Within rev-vdW-DF2//r2SCAN+rVV10, the reaction Ge2H6(g) → Ge2H5* + H* (dissociative adsorption) at two bonded surface atoms (bare Si and bare Si) on H-covered Si(110) surface, apart from the reacting sites (in-plane supercell area 1.25 nm²) (remark: not checked against measurements) is found to have an adsorption energy before reaction (negative if bound) of -0.52 eV and a reaction energy (from the separated reactants to the product, at the best site found) of -2.42 eV.